DFT results

Compound; Space group; System; Functional; Result; experiment
FeLa2LiO6; R-3; (0001) in-plane biaxial strain of +2.4%, no out-of-plane cell relaxation; DFT-HSE06; largest local magnetic moment (spin contribution) 2.657 μB; -
H12CuSnN2O6; P-1; +1.5% biaxial strain in the (100) plane; rev-vdW-DF2; "largest local magnetic moment (spin contribution) 0.574 μB; strain energy 0.549 meV atom⁻¹; average in-plane stress (tensile positive) 1.235 GPa"; -
Co4SO7; I-4m2; -; DFT-r2SCAN; largest local magnetic moment (spin contribution) 2.390 μB; -
alpha-BFO; -; biaxially strained by +2% in the (0001) plane; DFT-PBEsol; largest local magnetic moment (spin contribution) 3.650 μB; unstrained BiFeO3 (R3c): ordered moment = 3.75 μB (for Fe)
Pt4Co8Ge5; I4/m; -; DFT-PBE; largest local magnetic moment (spin contribution) 0.700 μB; -
MnSe; I-4m2; -; DFT-PBE; largest local magnetic moment (spin contribution) 4.118 μB; -
CrCl3; -; sheet; DFT-PBE; largest local magnetic moment (spin contribution) 2.695 μB; -
Fe2BiSbO6; Cm; -; DFT-r2SCAN; largest local magnetic moment (spin contribution) 4.081 μB; -
Ti2SnMnO6; R3; cell parameters taken from MnCoTi2O6; DFT (LDA); largest local magnetic moment (spin contribution) 4.465 μB; -
VTiO4; I-4m2; +1.2% [001] uniaxial strain; DFT-HSE06; largest local magnetic moment (spin contribution) 0.897 μB; -
Zn10Ir3Eu2; P4/mbm; -; PBE+U; largest local magnetic moment (spin contribution) 6.710 μB; -
Mn2Ca3O7; Cmc21; +3% strain along the [001] axis, no transverse cell relaxation; DFT-r2SCAN; "largest local magnetic moment (spin contribution) 2.798 μB; strain energy 6.811 meV atom⁻¹; stress along the uniaxial loading direction (positive for tension) 6.800 GPa"; -
FeScCl6; -; sheet; DFT-PBE; largest local magnetic moment (spin contribution) 3.842 μB; -
MnK5F9; Pmc21; -; PBE+U; largest local magnetic moment (spin contribution) 2.990 μB; -
VMnO3; R-3; -; DFT-PBEsol; largest local magnetic moment (spin contribution) 4.044 μB; -
VRhAs; Pnma; -; DFT-PBE; largest local magnetic moment (spin contribution) 1.520 μB; -